gas-phase dissociative electron attachment e⁻ + BMe2Cl → BMeCl + CH3⁻
functional: ωB97M-V//ωB97X-D3(BJ)
remark: not checked against measurements
Eth (thermochemical, 0 K): 4.50 eV

the gas-phase dissociative ionization e⁻ + SnF4 → SnF3⁺ + F + 2 e⁻
functional: r2SCAN-D4//ωB97X-D3(BJ)
remark: not checked against measurements
Eth (thermochemical, 0 K): 14.67 eV

gas-phase dissociative ionization e⁻ + Rh(NH2)(chd) → Rh(chd)⁺ + NH2 + 2 e⁻, chd: 1,3-cyclohexadiene
functional: ωB97M-V//ωB97X-D3(BJ)
remark: not checked against measurements
Eth (thermochemical, 0 K): 9.22 eV

gas-phase electron–SiFClBr2 collision process yielding the SiFClBr⁺ fragment ion, a neutral Br atom and 2 free electrons
functional: PBE0-D3(BJ)//ωB97X-D3(BJ)
remark: not checked against measurements
Eth (thermochemical, 0 K): 12.02 eV

gas-phase reaction e + HfS → S⁺ + Hf + 2e
functional: r2SCAN-D4//ωB97X-D3(BJ)
remark: not checked against measurements; includes a large, rough spin-orbit shift; an atom's spin-orbit lowering may be too small
Eth (thermochemical, 0 K): 16.22 eV

gas-phase dipolar dissociation e⁻ + Ir(C2H4)(CO) → Ir(CO)⁻ + C2H4⁺ + e⁻
functional: ωB97M-V//ωB97X-D3(BJ)
remark: not checked against measurements; unsure, as CCSD(T) disagrees; includes a large, rough spin-orbit shift
Eth (thermochemical, 0 K): 11.01 eV

fragmentation of an isolated TaCl(OH) molecule into TaCl⁻ and OH upon electron attachment
functional: r2SCAN-D4//ωB97X-D3(BJ)
remark: not checked against measurements; includes a large, rough spin-orbit shift; a ground state's spin is unsure
Eth (thermochemical, 0 K): 4.61 eV

gas-phase dissociative ionization e⁻ + Mo(NtBu)(NMe2)2 → Mo(NtBu)(NMe2) + NMe2⁺ + 2 e⁻
functional: B2GP-PLYP-D3(BJ)//ωB97X-D3(BJ)
remark: not checked against measurements; a ground state's spin is unsure; the ion is taken intact, though it has a lower isomer
Eth (thermochemical, 0 K): 12.25 eV